When an O atom (in C10H10O3Sc; bonded to C and O; accepting an H bond from O; one of 2 alike) of the adsorbed product of the step O-Sc(C5H5)2* + O3 → O-Sc(C5H5)(C5H5O3)* (earlier: ScCp3 binds at O-H and loses Cp as CpH) on OH-terminated α-cristobalite SiO<sub>2</sub>(101) bearing 4.9 single Si–OH groups per square nanometer (surface concentration Γ = 0.61 nm⁻²) is calculated with HSE06 ΔSCF on r2SCAN+rVV10 geometries (remark: its lab check passed, but had no case like this; the product may have lower forms; less sure, as electrons probably drifted into a level that the hole pulls down), the O 1s binding energy (referenced to the vacuum level of the adsorbate-free surface, calibrated to one measured line) is 538.94 eV and the O 1s core-level shift with respect to the substrate line is 0.98 eV.